Simulation summary

## KNaCdSnS4 (I-4), (100)-oriented surface, d_slab = 10.5 Å
DFT (PBEsol) results
calculated lowest direct band-gap energy E_dir: 1.959 eV

## Ga2AlBAs4 (Cm), (010)-oriented surface, d_slab = 3.8 Å
DFT (LDA) results
calculated lowest direct band-gap energy E_dir: 1.806 eV

## YbZn2As2 (P-3m1), (11-20)-oriented surface, d_slab = 6.2 Å
DFT (r2SCAN) results
remark: doubtful: the gap is so narrow that the bands may be crossed or inverted
calculated lowest direct band-gap energy E_dir: 0.031 eV

## KAuBr3 (C2/m)
hybrid DFT (HSE06) results
calculated lowest direct band-gap energy E_dir: 1.283 eV

## ScIn4N5 (Cm)
hybrid DFT (HSE06) results
calculated lowest direct band-gap energy E_dir: 1.438 eV

## KAuCl2 (C2/m), (100)-oriented surface, d_slab = 4.1 Å
DFT (r2SCAN) results
calculated lowest direct band-gap energy E_dir: 4.486 eV

## cesium dibromoiodide (CsIBr2) (R-3m), (11-20)-oriented surface, d_slab = 6.4 Å
DFT (PBEsol) results
calculated lowest direct band-gap energy E_dir: 2.195 eV

## Pb3Sn3S2Se4 (P-3m1), (10-10)-oriented surface, d_slab = 7.3 Å
HISS results
calculated lowest direct band-gap energy E_dir: 1.353 eV

## copper(I) oxide (Cu2O) (Cmcm), (100)-oriented surface, d_slab = 3.7 Å
HSE12s results
calculated lowest direct band-gap energy E_dir: 2.478 eV
observed: bulk Cu2O (Pn-3m): band gap = 2.17 eV (0 K)

## Pb2CdO2Cl2 (C2/m), 2D form, 2L
r²SCAN+rVV10 results
calculated lowest direct band-gap energy E_dir: 3.016 eV

## YBiO2I2 (P4mm), 2D form, 3L
HSE06+D3 results
calculated lowest direct band-gap energy E_dir: 2.498 eV

## SrCaNI (R-3m)
HISS results
calculated lowest direct band-gap energy E_dir: 3.605 eV
reciprocal of the direction-averaged inverse hole effective mass: 3.195 m0